Computed values

r²SCAN run on Dy4Sb3 (I-43d) finished: maximum phonon energy = 19 meV
r²SCAN run on HfTa2C3 (Immm, orthorhombic) finished: maximum phonon energy = 88 meV
r²SCAN run on TbGa3 (P63/mmc) finished: maximum phonon energy = 26 meV
PBEsol + spin-orbit coupling run on Sr2Au3ZnGe4 (P-4m2, tetragonal) finished: maximum phonon energy = 26 meV
PBEsol + spin-orbit coupling run on LaIr2Si2 (P4/nmm, tetragonal) finished: maximum phonon energy = 52 meV
PBEsol + spin-orbit coupling run on La3Te4 (I-43d) finished: maximum phonon energy = 17 meV
r²SCAN run on Ca3AuIn3Ge2 (P-62m, hexagonal) finished: maximum phonon energy = 26 meV
r²SCAN run on La4Rh7Bi6 (Im-3m) finished: maximum phonon energy = 21 meV
r²SCAN run on LaPdAg (Pnma, orthorhombic) finished: maximum phonon energy = 18 meV
PBEsol on HSE06 bands run on CaPdF4 (I4/mcm), electrons (remark: The power factor isn't converged with the carriers' mesh of wavevectors; At their thermal speed the carriers would travel less than 0.5 nm between collisions, so transport in bands, which the calculation assumes, doesn't hold) finished: maximum phonon energy = 70 meV
r²SCAN run on NbSn2 (Fddd) finished: maximum phonon energy = 30 meV
PBEsol + spin-orbit coupling run on B2 TiOs (Pm-3m, cubic) finished: maximum phonon energy = 50 meV
PBEsol + spin-orbit coupling run on WN (Cm, monoclinic) finished: maximum phonon energy = 89 meV
PBEsol on HSE06 bands + spin-orbit coupling run on Al8SbAs7 (F-43m, cubic), hole carriers finished: maximum phonon energy = 48 meV
r²SCAN run on MoSi2-type TaNi2 finished: maximum phonon energy = 34 meV
r²SCAN run on Ni3B (Pnma, orthorhombic) finished: maximum phonon energy = 81 meV
r²SCAN run on Y3Co3Si7 (Amm2, orthorhombic) finished: maximum phonon energy = 54 meV
r²SCAN run on Zr6CuBi2 (P-62m, hexagonal) finished: maximum phonon energy = 31 meV
r²SCAN run on PtIn2 (Fm-3m, cubic) finished: maximum phonon energy = 21 meV
PBEsol + spin-orbit coupling run on MgCu2-type HfMo2 finished: maximum phonon energy = 42 meV
r²SCAN run on Ta2C (Pnnm, orthorhombic) finished: maximum phonon energy = 91 meV
r²SCAN run on Ti3Se (Cmcm) finished: maximum phonon energy = 38 meV
PBEsol + spin-orbit coupling run on YHg3 (P63/mmc, hexagonal) finished: maximum phonon energy = 19 meV
r²SCAN run on Hf2Ga (I4/mcm, tetragonal) finished: maximum phonon energy = 29 meV
r²SCAN run on Y2Al3Si2 (C2/m) finished: maximum phonon energy = 50 meV
GGA-PBEsol run on Sc5Co4Si10 (P4/mbm, tetragonal) finished: maximum phonon energy = 62 meV
PBEsol + spin-orbit coupling run on NiIrZn2 (P4/mmm, tetragonal) finished: maximum phonon energy = 36 meV
r²SCAN run on ErSi (Cmcm, orthorhombic) finished: maximum phonon energy = 44 meV
r²SCAN run on B20 TcSi finished: maximum phonon energy = 55 meV
r²SCAN run on TiSi (Cmcm, orthorhombic) finished: maximum phonon energy = 59 meV
PBEsol + spin-orbit coupling run on D022 TaNi3 (I4/mmm) finished: maximum phonon energy = 34 meV
r²SCAN run on Pt5AlP (P4/mmm) finished: maximum phonon energy = 44 meV